| Crystal | Space group | System | Method | Remark | Result |
|---|---|---|---|---|---|
| O vacancy near the interface of amorphous HfO<sub>2</sub> on monolayer MoS<sub>2</sub> | - | 1.1 Å into the amorphous HfO2 from interface 1, total charge +1, reaction: H in the O vacancy → the vacancy + H on a nearby anion | r2SCAN+rVV10 | one path at one site in one model; may include a change elsewhere in the stack; the end is hardly a minimum; only H's modes are counted, with one too many at the saddle; not checked against measurements | ΔZPE of the forward barrier for H -0.039 eV; ZPE correction to the forward barrier (D) -0.027 eV; ΔZPE‡_rev (H) -0.031 eV; ΔE<sub>ZPE</sub>,rev (D) -0.022 eV; zero-point vibrational energy (ZPVE) correction to the energy of reaction, with H -0.008 eV; ZPE correction to the reaction energy (D) -0.005 eV |
| ZnO(10-10) (wurtzite, hydroxylated, terminal OH 3.0/nm², bridging OH 3.0/nm², H<sub>2</sub>O 3.0/nm²) | - | band of the bend of OH bonded to three Zn (mixed with the wag of OH2 bonded to Zn; the lower in wavenumber of 2 such; 4 modes per cell), A<sub>cell</sub> = 1.3 nm² | r2SCAN+rVV10 | such values missed their lab check in r2SCAN+rVV10 | harmonic wavenumber of the lowest mode in the band 1012 cm-1; harmonic wavenumber of the highest mode in the band 1028 cm-1 |
| cleavage of the Si–Si bond in the Si cluster model Si(SiH<sub>3</sub>)<sub>2</sub>(OH)-SiH<sub>3</sub> by aqueous F⁻ | - | 1 further explicit water, etchant at 1 mol/L, associative path | LC-ωPBE-D3(BJ)/SMD//B3LYP-D4 | this method missed its lab check; the change with temperature is unreliable; B3LYP-D4 and ωB97M-V disagree, so the saddle may be misplaced; with so few waters the separated reactants lie too high, so the etchant seems too reactive | log10 of the Eyring rate constant per bond (s⁻¹) at 80 °C and 1 M etchant 5.0 |
| dissociation of RuCl2(CO)3 into RuCl(CO)3 and Cl in the gas phase | - | - | r2SCAN-D4//ωB97X-D3(BJ) | not checked against measurements | D_0 3.17 eV |
| Mo | Im-3m | step along [-111] on the (211) surface, unreconstructed, one layer high | RPBE on rescaled PBEsol geometries | not checked against measurements; not resolved from the numerical error | step interaction parameter A (E<sub>int</sub>/L = A/w² for step length L and terrace width w) -230 meV Å |
| CO<sub>2</sub>* on Ir(111) | - | - | optB88-vdW//rev-vdW-DF2 | the same calculation in rev-vdW-DF2 missed its lab check on binding energies | harmonic-oscillator adsorption free energy at 10 Pa, 200 °C 0.72 eV; harmonic-oscillator adsorption free energy at 10 Pa, 300 °C 0.91 eV; harmonic-oscillator adsorption free energy at 10 Pa, 400 °C 1.09 eV |
| gaseous Sr(C5Me5)⁺ | - | singlet, cation of: (pentamethylcyclopentadienyl)strontium | ωB97X-D3(BJ) | - | ZPVE 6.053 eV |
| gaseous RuOF3⁺ | - | triplet, cation of: trifluorooxoruthenium | ωB97X-D3(BJ) | - | d(Ru–O) 1.597 Å; Ru–F distance (center to ligand) 1.772 Å; F-Ru-F bond angle 103 deg; F–Ru–O valence angle 115 deg |
| substitutional Cd on the Ga site in freestanding GaS monolayer | - | - | rev-vdW-DF2 | such values missed their lab check | transition level ε(0/+1) measured from the VBM 0.12 eV; transition level ε(0/+1) measured down from the CBM 2.30 eV; ε(+1/0) vs. vacuum -6.32 eV; transition level ε(−1/0) measured from the VBM 0.82 eV; transition level ε(−1/0) measured down from the CBM 1.61 eV; ε(0/-1) vs. vacuum -5.63 eV |
| wurtzite-structure Al<sub>0.67</sub>Sc<sub>0.33</sub>N containing 8.33 at.% magnesium and 8.33 at.% titanium relative to total cations | - | cell and ions relaxed to zero stress, one Al<sub>24</sub>Sc<sub>16</sub>Ti<sub>4</sub>Mg<sub>4</sub>N<sub>48</sub> SQS cell, single ferroelectric domain | DFT (r2SCAN) | not checked against measurements; functionals disagree widely | piezoelectric stress constant e33 3.07 C m⁻² |
| vacuum-separated Hf<sub>0.5</sub>Zr<sub>0.5</sub>O<sub>2</sub> (100) slab containing 6 cation planes and constructed from the non-centrosymmetric orthorhombic structure (space group Pca2_1) | - | polar axis c, Hf and Zr in alternate planes, with 1 × (3 O replaced by 2 N) on each face per 26 Å² cell | r2SCAN+rVV10 | not checked against measurements | surface energy σ (mean of both faces, relative to the crystal and free NH3 and H2O at 0 K) 5.52 J/m²; ΔE vs. bulk m-phase (P21/c) and free NH<sub>3</sub> and H<sub>2</sub>O at 0 K 1504.0 meV per cation; bulk energy of the parent phase with respect to monoclinic P21/c bulk 38.7 meV per cation; formation energy from the clean slab per 2 N substituted for 3 O (NH<sub>3</sub> consumed, H<sub>2</sub>O released, negative if exothermic) 5.809 eV; vacuum level offset ΔE<sub>vac</sub> (positive polar face minus negative polar face) -0.26 eV; ΔIP vs. bare film (bulk VBM reference, mean of both surfaces) 0.16 eV |
| p(2×2) asymmetric-dimer model of clean Si(100) | - | one impact of a neutral 25 eV He atom, incident along the normal, on a line that passes 1.79 Å from Si at the top and 0.84 Å from Si 1.4 Å below the top, slab at 0 K | RPBE on r2SCAN geometries | not checked against measurements; a longer run might end differently; one trajectory, not a mean | lasting energy change (of the relaxed slab holding the He and whatever left it, at rest, over the untouched slab and the free projectile) 2.50 eV |